- Ca3PbF8 (space group Cmmm): PET-MAD-S 1.6 (machine-learned potential) wavenumber of the lowest-lying optical phonon at the Brillouin zone centre (negative if imaginary) 78.04 cm-1
- triclinic Ga12P6As3BiSb2 (space group P1, No. 1): PET-OMat-S+D3(BJ) (machine-learned potential) wavenumber of the lowest-lying optical phonon at the Brillouin zone centre (negative if imaginary) 32.18 cm-1